DFT results

ZnInAlTe3Se (space group P1) by r2SCAN and r2SCAN+rVV10 (remark: signs depend on the cell's orientation) -> ions' part of the Pockels coefficient (r63) 1.18 pm/V, ions' part of the Pockels coefficient (r41) 0.11 pm/V, ions' part of the Pockels coefficient (r52) 0.14 pm/V, ions' part of the Pockels coefficient (r23) -0.53 pm/V, ions' part of the Pockels coefficient (r42) 0.09 pm/V, ions' part of the Pockels coefficient (r43) -0.24 pm/V